Simulation summary

La2YNbO7 in Ama2, #40
functional: DFT-LDA
heat of formation: -3.74 eV per atom